With HISS, we obtain for a Ga vacancy with added 3 H near the interface of amorphous HfO2 on amorphous InGa3Zn2O8 (3.0 Å into the amorphous InGa3Zn2O8 from interface 1) (remark: one site in one model; the defect moves or rebonds away from this site; includes a wider rearrangement of the stack; not checked against measurements) a total binding energy with respect to 3 isolated H atoms (positive = stable), with the charge state held at +3 of 15.32 eV and an E<sub>b</sub> relative to 3 free H atoms (positive if bound), E<sub>F</sub> at the VBM of a-InGa<sub>3</sub>Zn<sub>2</sub>O<sub>8</sub> of 15.32 eV. With DFT-r2SCAN, we obtain for a Si vacancy with added 3 H near the interface of SiO2 on Si(001) (model 3) (depth in Si = 3.4 Å, relative to interface 1) (remark: one site in one model; includes a wider rearrangement of the stack; not checked against measurements) a total binding energy with respect to 3 isolated H atoms (positive = stable), with the charge state held at -1 of 8.93 eV and a binding energy (positive if bound) relative to 3 free H atoms (Fermi level at the CBM of Si) of 8.93 eV. With DFT-r2SCAN, we obtain for In-deficient site (V_In) with 3 H added, close to the a-HfO<sub>2</sub>/a-In<sub>3</sub>GaZn<sub>2</sub>O<sub>8</sub> interface (3.2 Å deep in a-In<sub>3</sub>GaZn<sub>2</sub>O<sub>8</sub>, measured from interface 1) (remark: one site in one model; includes a wider rearrangement of the stack; not checked against measurements) a total binding energy with respect to 3 isolated H atoms (positive = stable), with the charge state held at 0 of 13.43 eV and an E<sub>b</sub> relative to 3 free H atoms (positive if bound), E<sub>F</sub> at the VBM of a-In<sub>3</sub>GaZn<sub>2</sub>O<sub>8</sub> of 13.23 eV.